Calculated properties

Q: What does DFT-PBEsol give for the (100) surface of Ag2HgGeSe4 in I-42m (14.7 Å film)?
A: The EA is 5.29 eV.